At the HSE06 on r2SCAN geometries level, an O atom (bonded to 2 Ga and 1 Zn; 2.97 Å from the defect) at an O vacancy holding one H (charge +1; as H on metal; the missing O was bonded to 2 In, 1 Ga and 1 Zn; nearest metals In at 2.0 Å, Zn at 2.1 Å, Ga at 2.2 Å, In at 2.8 Å and Zn at 3.2 Å) in amorphous InGaZnO4 (remark: such values missed their lab check; a learned potential made the glass) shows a C_Q(¹⁷O) of 3.95 MHz.